Simulation summary

Formula; Symmetry; Method; Result
Mn4Co3Ru; Pmmm; DFT-r2SCAN; "mean net atomic charge of Mn from Bader analysis 0.52 e; mean net atomic charge of Co from Bader analysis -0.43 e; mean net atomic charge of Ru from Bader analysis -0.78 e"
La₂Pt₃SnGe₄; #115; DFT-r2SCAN; "mean net atomic charge of La from Bader analysis 1.61 e; mean net atomic charge of Pt from Bader analysis -1.23 e; mean net atomic charge of Sn from Bader analysis 0.19 e; mean net atomic charge of Ge from Bader analysis 0.07 e"